First-principles data

r²SCAN gives the barium yttrium palladium oxide BaY2PdO5 (P4/mbm) a lattice thermal conductivity in r2SCAN at 300 K in the best direction of 3.88 W/(m K).
HSE06, on the structure from r2SCAN+U, of the electrons alone, at long wavelengths gives the iron chromium vanadium oxide Fe3CrV4O16 (P2/m) a refractive index of 2.170 and a birefringence of 0.060.
r²SCAN gives Y5Ge3C (P63/mcm) a net moment of 0.00 μB per atom.
r²SCAN gives K2SnS3 (P-1) a computed least direct gap of 2.79 eV.
Boltzmann equation in the hybrid HSE06 predicts that double perovskite NdO6Sr2Ta has a share of the lattice thermal conductivity that is tunnelling between modes at 300 K by the Boltzmann equation in HSE06 of 22.65 %, a ratio of the best direction's lattice thermal conductivity to the worst's at 300 K by the Boltzmann equation in HSE06 of 1.19, a lattice thermal conductivity in its worst direction at 300 K by the Boltzmann equation in HSE06 of 2.11 W/(m K), a mean width of the phonons, as a share of their frequency, at 300 K by the Boltzmann equation in HSE06 of 4.08 % and a mean lattice thermal conductivity in HSE06 at 300 K of 2.27 W/(m K).
Boltzmann equation in r2SCAN predicts that Sc2SeO6 (P212121) has a share of the lattice thermal conductivity that is tunnelling between modes at 300 K by the Boltzmann equation in r2SCAN of 13.57 %, a ratio of the best direction's lattice thermal conductivity to the worst's at 300 K by the Boltzmann equation in r2SCAN of 1.26, a lattice thermal conductivity in r2SCAN at 300 K in the worst direction of 3.57 W/(m K), a mean width of the phonons, as a share of their frequency, at 300 K by the Boltzmann equation in r2SCAN of 1.86 % and a mean lattice thermal conductivity at 300 K by the Boltzmann equation in r2SCAN of 4.00 W/(m K).
Boltzmann equation in r2SCAN gives the silver zinc indium sulfide AgZn2InS4 (I-42m) a share of the lattice thermal conductivity that is tunnelling between modes at 300 K by the Boltzmann equation in r2SCAN of 2.73 %, a ratio of the best direction's lattice thermal conductivity to the worst's at 300 K by the Boltzmann equation in r2SCAN of 1.10, a lattice thermal conductivity in r2SCAN at 300 K in the worst direction of 3.54 W/(m K), a mean width of the phonons, as a share of their frequency, at 300 K by the Boltzmann equation in r2SCAN of 1.43 % and a mean lattice thermal conductivity at 300 K by the Boltzmann equation in r2SCAN of 3.76 W/(m K).
r²SCAN gives the (11-22) surface of palladium indium telluride Pd2InTe (P-6m2) a surface energy of 0.70 J/m².